PBEsol + Landauer transport predicts that B at the Σ3 (111)[1-10] symmetric tilt grain boundary in bcc Mo (interstitial, 5.82 solute atoms per nm²) (remark: the same calculation in r2SCAN missed its lab check on pure metals' clean boundaries) has a segregation-induced change in GB specific resistance of -0.005 fΩ m², a RA product of 0.765 fΩ m², a mean electron reflection probability of 48.9 % and a G/A (Landauer) of 0.6388 ×10¹⁵ S/m².
r2SCAN+rVV10 with PBEsol's Born charges and ε∞ predicts that TiO₂ (rutile phase, 8-f.u. supercell, 6 Ti replaced with Sn) (one stress-free SQS cell, Cm symmetry, axes of ideal rutile with a ≤ b, monodomain, T = 0 K, fixed strain) (remark: this method missed its lab check; functionals disagree over twofold along one direction; functionals disagree on whether it's polar; the cell is polar, so this may be a frozen ferroelectric's response; undoped rutile TiO2 comes out much too soft) has a ⟨εs⟩ of 52.4, a static relative permittivity along the a axis of 70.0, a static dielectric constant along b of 70.0 and a static permittivity εc of 17.1.
r2SCAN gives F_O in amorphous In-Ga-Zn-O (In:Ga:Zn = 3:1:1) (Fermi level at the conduction band edge, reference states ½F₂ and ½O₂, oxygen site with original nearest neighbors Zn (1.91 Å) and In (2.02, 2.03 Å)) (remark: a learned potential made the glass; not checked against measurements; one site in one model; the ion has left its site, so it's more like an interstitial near a neutral vacancy; in a larger cell the conduction band may take its electrons; includes a lasting rearrangement of the glass) an E^f (q = -1) of 1.25 eV.
transition-state theory on rev-vdW-DF2//r2SCAN+rVV10 predicts that the reaction As (second layer) + Si (top layer) → As (top layer) + Si (second layer) (direct exchange between the top two layers; the two bonded atoms swap places directly, with no adatom or vacancy to help) on unpassivated, adsorbate-free Si(001) surface, 2×1 (2.36 nm² simulation cell) (remark: not checked against measurements; a bare dimer is flat rather than buckled in some state) has a log10 of k in 1/s for the activated step at a temperature of 400 °C of 5.3, a log10 of k in 1/s for the activated step at a temperature of 600 °C of 7.1, a log10 of k in 1/s for the activated step at a temperature of 800 °C of 8.2 and a log10 of k in 1/s for the activated step at a temperature of 1000 °C of 9.0.
r2SCAN + spin-orbit coupling + Boltzmann transport with a constant mean free path gives D022 TaPd₃ (No. 139) (r2SCAN-relaxed structure) (remark: the same calculation in r2SCAN missed its lab check) a low-field Hall coefficient R0 for H ∥ a at T = 295 K of 1.75 ×10⁻¹⁰ m³/C, an ordinary Hall coefficient R0 in the low-field limit (T = 295 K, H ∥ c, negative for electrons) of 1.61 ×10⁻¹⁰ m³/C and a 295 K ordinary Hall coeff. (low field, avg. over directions, − for electrons, + for holes) of 1.70 ×10⁻¹⁰ m³/C.
harmonic transition-state theory on r2SCAN+rVV10//rev-vdW-DF2 predicts that the decomposition of surface-bound BH₃ to surface-bound BH₂ and hydrogen adatom on Rh(111) (remark: the same calculation in rev-vdW-DF2 missed its lab check on barriers; the slab's lower magnetic state isn't used) has a log10 of the forward rate constant in s⁻¹ at 200 °C of 12.8, a log10 of the forward rate constant in s⁻¹ at 300 °C of 13.0, a log10 of the forward rate constant in s⁻¹ at 400 °C of 13.1, a log10(k_rev/s⁻¹) at 300 °C, per site at unit coverages of 11.1 and a log10 of the reactive sticking coefficient at 300 °C of 0.0.
r2SCAN on r2SCAN+rVV10 geometries predicts that bare Si(100), with buckled dimers (p(2×2)) has an ε∞,zz at the centre of a thin slab (z along the slab normal) of 13.0.
PBEsol gives vacancy-assisted diffusion of substitutional germanium on aluminum sites in theta-Al₂O₃ (path: the lowest for long-range travel along one line, charge -2) (remark: not checked against measurements) a lowest eigenvalue of the saddle-point elastic dipole tensor relative to the orientation-averaged ground state (positive for lattice expansion) of -9.2 eV, a second-largest eigenvalue of the migration dipole tensor P_sad − ⟨Pgs⟩, ground state averaged over its orientations, positive sign for dilation of -4.1 eV and a highest principal value of the activation elastic dipole tensor (saddle point minus orientation-averaged ground state, positive for expansion) of 5.8 eV.
ωB97M-V//ωB97X-D3(BJ) predicts that the gas-phase dissociation Ge(allyl)2 → Ge(allyl) + allyl (remark: not checked against measurements) has a bond dissociation energy at 0 K of 2.03 eV.
HSE06 gives the O vacancy in TiN(001)/a-Al₂O₃/TiN(001) (interface 2, 2.0 Å from the electrode's outermost plane, site bonded to 2 Al and 1 Ti, 8.6×10¹³ /cm²) (remark: one site in one model; only its sign was checked against measurements) a shift of the metal/oxide barrier for electrons (positive toward higher effective work function) of 0.00 eV.
r2SCAN on r2SCAN+rVV10 geometries gives one He atom in amorphous-phase AlN (energetically preferred site in one glass model, centered 2.28 Å from the nearest atom of the unperturbed network, closest approach He–Al at 2.32 Å) (remark: not checked against measurements; a learned potential made the glass) an E_sol (vs. free gas, < 0 if bound) of 0.65 eV.
scalar-relativistic r2SCAN gives an isolated pair of neutral O and Tc atoms (lowest electronic state found) a highest occupied molecular orbital (HOMO) energy at r = 1 Å of -3.61 eV, a highest occupied molecular orbital (HOMO) energy at r = 1.1 Å of -3.74 eV, a highest occupied molecular orbital (HOMO) energy at r = 1.2 Å of -3.72 eV, a highest occupied molecular orbital (HOMO) energy at r = 1.3 Å of -3.79 eV, a highest occupied molecular orbital (HOMO) energy at r = 1.4 Å of -4.11 eV and a highest occupied molecular orbital (HOMO) energy at r = 1.5 Å of -4.60 eV.
r2SCAN predicts that an O atom (bonded to 1 In and 3 Zn; 3.47 Å from the defect) at an O vacancy (charge 0; the missing O was bonded to 2 In and 2 Zn; nearest metals Zn at 1.6 Å, In at 2.0 Å, Zn at 2.2 Å, In at 2.6 Å and Zn at 2.7 Å) in amorphous In-Zn oxide (In:Zn = 1:3) (remark: not checked against measurements; a learned potential made the glass; it may ionize in a larger cell; with the core hole its sign may differ) has an initial-state ΔBE(O 1s) vs. the O mean in the defect-free film of 0.03 eV and an O 1s binding energy shift in the initial-state approximation, relative to the same atom without the defect of -0.09 eV.
ωB97M-V//ωB97X-D3(BJ) gives the gas-phase dissociative electron attachment e⁻ + SiCpCl2 → SiCl2 + Cp⁻ (remark: not checked against measurements) a thermochemical onset at 0 K of -0.68 eV.
LAK on r2SCAN geometries gives a Zn atom (bonded to 4 O at 1.95 to 2.04 Å) in a-Ga-Zn-O (cation ratio Ga:Zn = 1:5) (no defects, quench #1) (remark: such values missed their lab check; a learned potential made the glass) a ⁶⁷Zn quadrupole coupling constant (C_Q) of 15.1 MHz.
RPBE predicts that a single Ru adatom on a pseudomorphic W monolayer on Ru(0001) (remark: the same calculation in r2SCAN+rVV10 missed its lab check on metal adatoms; the added element's arrangement is assumed) has an adatom adsorption energy, E_ads = E(slab+atom) − E(slab) − E(atom) of -6.075 eV.